Simulation summary

Q: What does r2SCAN+U give for delafossite silver ferrite (#166) (at 600 K)?
A: The frequency below which heat is carried in 100 nm grains (50%) is 120 cm-1 and the frequency below which heat is carried in 100 nm grains (90%) is 285 cm-1.

Q: What does r2SCAN+U+rVV10 give for CdI2-type manganese iodide (at 300 K)?
A: The frequency below which heat is carried in 100 nm grains (50%) is 46 cm-1 and the frequency below which heat is carried in 100 nm grains (90%) is 84 cm-1.

Task: estimate the r²SCAN result for Y<sub>3</sub>AuS<sub>6</sub> (#2) (at 300 K).
Answer: frequency below which heat is carried in 100 nm grains (50%) 60 cm-1 and frequency below which heat is carried in 100 nm grains (90%) 139 cm-1

Task: estimate the r2SCAN+U result for YCrSeO6 (P-31c) (at 600 K).
Answer: frequency below which heat is carried in 100 nm grains (50%) 107 cm-1 and frequency below which heat is carried in 100 nm grains (90%) 354 cm-1

Task: estimate the r²SCAN result for Sr<sub>3</sub>GaN<sub>3</sub> (#176) (at 600 K).
Answer: frequency below which heat is carried in 100 nm grains (50%) 66 cm-1 and frequency below which heat is carried in 100 nm grains (90%) 143 cm-1

Task: estimate the r2SCAN+rVV10 result for BaErAgSe3 (Cmcm) (at 300 K).
Answer: frequency below which heat is carried in 100 nm grains (50%) 43 cm-1 and frequency below which heat is carried in 100 nm grains (90%) 102 cm-1

Task: estimate the r²SCAN result for Zn<sub>2</sub>SiO<sub>5</sub> (#44) (at 600 K).
Answer: frequency below which heat is carried in 100 nm grains (50%) 52 cm-1 and frequency below which heat is carried in 100 nm grains (90%) 150 cm-1

Q: What does r²SCAN give for niobium dioxide (#5) (at 600 K)?
A: The frequency below which heat is carried in 100 nm grains (50%) is 84 cm-1 and the frequency below which heat is carried in 100 nm grains (90%) is 269 cm-1.

Q: What does r2SCAN+U give for Ca<sub>2</sub>VO<sub>3</sub> (#164) (at 600 K)?
A: The frequency below which heat is carried in 100 nm grains (50%) is 179 cm-1 and the frequency below which heat is carried in 100 nm grains (90%) is 297 cm-1.

Task: estimate the r2SCAN+rVV10 result for BaCaMgP<sub>2</sub> (#36) (at 600 K).
Answer: frequency below which heat is carried in 100 nm grains (50%) 58 cm-1 and frequency below which heat is carried in 100 nm grains (90%) 220 cm-1

Q: What does r²SCAN give for Hf<sub>2</sub>RuPdSb<sub>2</sub> (#122) (at 300 K)?
A: The frequency below which heat is carried in 100 nm grains (50%) is 76 cm-1 and the frequency below which heat is carried in 100 nm grains (90%) is 143 cm-1.

Task: estimate the r²SCAN result for Cu3CrSe4 (P-43m) (at 300 K).
Answer: frequency below which heat is carried in 100 nm grains (50%) 39 cm-1 and frequency below which heat is carried in 100 nm grains (90%) 79 cm-1

Q: What does r2SCAN+rVV10 give for Sr2CaTe3 (Immm) (at 600 K)?
A: The frequency below which heat is carried in 100 nm grains (50%) is 60 cm-1 and the frequency below which heat is carried in 100 nm grains (90%) is 95 cm-1.

Q: What does r²SCAN give for Sc6IrO12 (R-3) (at 600 K)?
A: The frequency below which heat is carried in 100 nm grains (50%) is 84 cm-1 and the frequency below which heat is carried in 100 nm grains (90%) is 314 cm-1.

Task: estimate the r²SCAN result for M-fergusonite praseodymium niobate (at 600 K).
Answer: frequency below which heat is carried in 100 nm grains (50%) 81 cm-1 and frequency below which heat is carried in 100 nm grains (90%) 389 cm-1

Task: estimate the r2SCAN+U result for Ni<sub>2</sub>HfGeO<sub>6</sub> (#146) (at 300 K).
Answer: frequency below which heat is carried in 100 nm grains (50%) 87 cm-1 and frequency below which heat is carried in 100 nm grains (90%) 215 cm-1